Computed values

FePt5 (Cmmm), FM ordering; DFT-LDA; magnetic moment: 0.7 μB per atom